Calculations on Y3Mg7Pt4 (C2/m, No. 12) with r²SCAN yield a d_NN(Mg–Pt) of 2.64 Å and a d_NN(Y–Pt) of 2.95 Å. With r²SCAN, we obtain for RhPt6Ag (P4/mmm, No. 123) an imaginary part of the dielectric constant due to interband transitions at 3 eV of 12 and an imaginary part of the dielectric constant due to interband transitions at 5 eV of 4.6. Calculations on Dy3NS3 (Pnma, No. 62) with r²SCAN yield an effective mass of electrons of 0.52 m_0. Calculations on Sc5PdPt4 (P4/mmm, No. 123) with r²SCAN yield an average Bader charge of Sc of 1.67 e, an average Bader charge of Pd of -1.49 e and an average Bader charge of Pt of -1.71 e. Calculations on LaBiSnO6 (P-31c, No. 163) with r²SCAN yield an average QTAIM atomic volume of La of 19.6 Å³, an average QTAIM atomic volume of Bi of 12.6 Å³, an average QTAIM atomic volume of Sn of 10.0 Å³ and an average QTAIM atomic volume of O of 15.5 Å³. With r²SCAN+rVV10, we obtain for RbUS3 (Pm-3m, No. 221) an E(VB) − E(VB−1) in the spin channel of the valence-band maximum of 0.00 eV. With r²SCAN, we obtain for ErV6Sn6 (P6/mmm, No. 191) a bare Drude plasma energy of 2.05 eV, a lowest principal unscreened plasma frequency of 1.80 eV, a lowest bulk plasmon energy of 16.86 eV, a solar absorptance of an opaque sample of 47 %, a visible light transmittance of a 10 nm film of 30 % and a spectral extent of optical hyperbolicity of 0.00 eV. With r²SCAN+rVV10, we obtain for C18H14N2O4Zn (C2/c, No. 15) a number of 2p electrons per carbon atom in filled states of 2.7, a barycentre of the filled part of the C 2p band referenced to the valence band edge E_v of -4.64 eV, a number of 2p electrons per oxygen atom in filled states of 4.8 and a barycentre of the filled part of the O 2p band referenced to the valence band edge E_v of -2.55 eV. With r²SCAN, we obtain for D023 TiAl3 (I4/mmm) a C11 of 228 GPa, a C12 of 74.0 GPa, a C13 of 52.1 GPa, a C33 of 231 GPa, a C44 of 94.8 GPa and a C66 of 115 GPa. With r²SCAN+rVV10 shifted to the HSE06 gap, we obtain for C6H4CuNO2 (Fdd2) a refractive index in the long-wavelength limit of 1.90, an ε_inf of 3.62, a real refractive index (589 nm) of 2.09, a birefringence in the long-wavelength limit of 0.338, a Δn at 589 nm of 0.229 and an absorption threshold for vertical transitions at α = 1 μm⁻¹ of 2.21 eV. Calculations on La2NiAgZn (P21/m, No. 11) with r²SCAN yield a spectral extent of optical hyperbolicity of 0.00 eV and a mean ε2 over 800–2500 nm (interband only, no Drude term) of 43. Calculations on IrPt5 (C2/m, No. 12) with r²SCAN yield a N(E_F) of 1.53 per eV per atom. Calculations on Ti3AsN2 (P63/mmc, No. 194) with r²SCAN yield an imaginary part of the dielectric constant due to interband transitions at 0.5 eV of 73, an imaginary part of the dielectric constant due to interband transitions at 0.75 eV of 56, an imaginary part of the dielectric constant due to interband transitions at 1 eV of 58, an imaginary part of the dielectric constant due to interband transitions at 1.25 eV of 46, an imaginary part of the dielectric constant due to interband transitions at 1.5 eV of 33 and an imaginary part of the dielectric constant due to interband transitions at 2 eV of 17. Calculations on Zr5Pt (Cmmm, No. 65) with r²SCAN yield an average Bader charge of Zr of 0.47 e and an average Bader charge of Pt of -2.35 e. With r²SCAN+U+rVV10, we obtain for CrI2 (Cmc21) an effective mass of electrons in the layer plane of 1.4 m_0, a density of states effective mass for electrons of 5.9 m_0, a 300 K effective density of conduction-band states N_C of 3.6e+20 per cm³, a CB1–CB2 separation within the CBM spin channel of 0.00 eV, an effective hole mass of 2.5 m_0 and a m_h* (∥ layers) of 2.0 m_0. Calculations on Ag2Zn3Ga (P-1) with r²SCAN yield a d_NN(Zn–Ga) of 2.69 Å, a d_NN(Ag–Zn) of 2.71 Å and a closest Zn–Zn contact distance of 2.71 Å.